compound  symmetry  method  remark  energy relative to the composition-weighted average of Ca4RuO6 and Zn4RuO6 in their R-3c forms [meV atom⁻¹]
rhombohedral CaZn3RuO6  R-3c  SevenNet-l3i5 (machine-learned potential)  doubtful: the cell and its end members may not have kept one structure  78.97